Simulation summary

Calculations on Sc4Mn5RuSn2 [C2/m, monoclinic] with HISS (remark: doubtful: it includes the strain energy of another functional's geometry) yield a ΔH_mix relative to Sc2Ru3Sn (P-3m1) and Sc2Mn3Sn (P-3m1) of 13.06 meV atom⁻¹.